With ωB97M-V//ωB97X-D3(BJ), we obtain for the gas-phase dissociative electron attachment e⁻ + Hf(NMe2)2(NEtMe) → Hf(NMe2)(NEtMe) + NMe2⁻ (remark: not checked against measurements) a thermochemical threshold energy at 0 K of 3.27 eV.
Calculations on the point defect N_O in β-Ga₂O₃ (space group C2/m) (N off-center from the threefold O site adjoining two tetrahedrally coordinated Ga, charge state +1, direction-averaged, excluding scattering by free carriers) with r2SCAN + T-matrix and Boltzmann transport (remark: this method missed its lab check on dopants that give free carriers; the defect's scattering is probably a little low) yield a lattice thermal conductivity at 300 K (1e17 defects/cm³) of 18.7 W/(m K), a lattice thermal conductivity at 300 K (1e18 defects/cm³) of 18.7 W/(m K), a lattice thermal conductivity at 300 K (1e19 defects/cm³) of 18.5 W/(m K), a lattice thermal conductivity at 300 K (1e20 defects/cm³) of 16.7 W/(m K) and a lattice thermal conductivity at 300 K (1e21 defects/cm³) of 11.2 W/(m K).
With HSE06 (relaxed in HSE06), we obtain for nitrogen substituting for oxygen in amorphous InGaZnO₄ with a low density of 4.75 g/cm³ (E_F at the CBM, chemical potentials referenced to ½N₂ and ½O₂) (remark: a learned potential made the glass; not checked against measurements, and a related check on crystals missed) a standard deviation over sites of the formation energy (charge +1) of 0.48 eV, a standard deviation over sites of the formation energy (charge 0) of 0.20 eV and a standard deviation over sites of the formation energy (charge -1) of 0.31 eV.
With r2SCAN, we obtain for an In atom (bonded to 5 O; 2.84 Å from the defect) at interstitial H (charge +1; as a hydroxyl; nearest metals In at 2.7 Å, In at 2.7 Å, In at 2.8 Å, In at 2.8 Å and In at 2.9 Å) in amorphous In-Ga-Zn-O (In:Ga:Zn = 10:1:1) (remark: not checked against measurements; a learned potential made the glass; without the cell's charged background, about 0.2 eV higher per unit of positive charge; with the core hole its sign may differ) an initial-state In 1s binding-energy shift (relative to its element's mean in the defect-free film) of 0.54 eV and an initial-state In 1s binding-energy shift (relative to the same atom without the defect) of 0.19 eV.
Calculations on an O atom (bonded to C and Ti; one of 4 alike) of gaseous tetraisopropoxotitanium (Ti(OiPr)4) (isolated gas-phase molecule) with HSE06 ΔSCF on r2SCAN+rVV10 geometries yield a core-level O 1s binding energy (from the vacuum level, calibrated to one measured line) of 536.34 eV and a core-level O 1s binding-energy shift (relative to O bonded to 2 H in gaseous H2O) of -3.56 eV.
With r2SCAN-D4//ωB97X-D3(BJ), we obtain for gaseous Re(OH)4⁻ (triplet, anion of: tetrahydroxorhenium) (remark: a ground state's spin is unsure) an electronic energy of the quintet relative to the triplet of 0.09 eV.
Calculations on the gas-phase DEA reaction NbF₂ + e⁻ → NbF + F⁻ with B2GP-PLYP-D3(BJ)//ωB97X-D3(BJ) (remark: not checked against measurements) yield a thermochemical threshold energy at 0 K of 3.35 eV.
Calculations on the reaction SiMe(NMe2)3 → SiMe(NMe2)2* + NMe2* (SiMe(NMe2)3 = tris(dimethylamino)(methyl)silane) on bare Mo(110) (1.12 nm² cell, gas at 10 Pa) with transition-state theory on r2SCAN+rVV10 (remark: this method missed its lab check on sticking probabilities; the saddle may be that of another motion) yield a log10 of the prefactor of the reaction from the adsorbed state in s⁻¹ (250 °C) of 12.7, a log10 of the rate constant of the reaction from the adsorbed state in s⁻¹ (250 °C) of 12.8, a log10 of the reverse rate constant in s⁻¹ (250 °C) of -4.8 and a log10 of the reaction probability per collision (250 °C) of 0.0.